Task: estimate the r²SCAN-L result for Ag$_{2}$Au$_{6}$InSb (space group #5) (remark: doubtful: it includes the strain energy of another functional's geometry).
Answer: alloy formation enthalpy from the C2/c parent compounds AgAu$_{3}$Sb and AgAu$_{3}$In -6.968 meV atom⁻¹